hybrid DFT (HSE06) run on monoclinic hafnium dioxide, C at the O position complexed with F at the O position, charge +2, spin 1/2, on the O site with 3 Hf at a mean 2.08 Å and the O site with 3 Hf at a mean 2.08 Å, about C1 symmetry, nucleus: O with 4 Hf at 2.09 to 2.23 Å, 2.68 Å from the atom with the most spin finished: a_iso(¹⁷O) = -5.73 MHz, ¹⁷O dipolar hyperfine coupling T (A∥ = a_iso + 2T) = -2.10 MHz, eQV_zz/h at the ¹⁷O nucleus = -0.91 MHz, electric field gradient asymmetry parameter = 0.42, spin-up minus spin-down electron count in the atom's Voronoi cell = 0.015 electrons, Ns↑ − Ns↓ in the atom's PAW sphere = 0.001 electrons
hybrid DFT (HSE06) run on beta-gallia (C2/m), Cu at the Ga position, charge 0, spin 1, on the Ga site with 6 O at a mean 2.00 Å, about Cs symmetry, nucleus: O with 2 Ga at 1.83 Å and 1 Cu at 1.94 Å, 1.94 Å from the atom with the most spin finished: a_iso(¹⁷O) = -39.0 MHz, ¹⁷O dipolar hyperfine coupling T (A∥ = a_iso + 2T) = -9.55 MHz, eQV_zz/h at the ¹⁷O nucleus = 7.53 MHz, electric field gradient asymmetry parameter = 0.22, spin-up minus spin-down electron count in the atom's Voronoi cell = 0.106 electrons, Ns↑ − Ns↓ in the atom's PAW sphere = 0.010 electrons
r2SCAN on HSE06 geometries run on α-quartz SiO2 (P3221), Ge on Si's site next to interstitial O, charge +1, spin 1/2, about C1 symmetry, nucleus: O with 2 Si at 1.59 to 1.63 Å, 3.17 Å from the atom with the most spin (remark: in a test radical the isotropic part was over 25% off the all-electron value) finished: a_iso(¹⁷O) = -8.98 MHz, ¹⁷O dipolar hyperfine coupling T (A∥ = a_iso + 2T) = -5.68 MHz
DD-PBE0 on HSE06 geometries run on α-aluminium oxide, Ge at the Al position complexed with an interstitial H atom, charge -1, spin 1/2, about C3 symmetry, nucleus: O with 4 Al at 1.84 to 1.99 Å, 5.09 Å from the atom with the most spin, mean of 3 alike finished: a_iso(¹⁷O) = -3.12 MHz, ¹⁷O dipolar hyperfine coupling T (A∥ = a_iso + 2T) = -0.53 MHz, eQV_zz/h at the ¹⁷O nucleus = 2.78 MHz, spin-up minus spin-down electron count in the atom's Voronoi cell = 0.003 electrons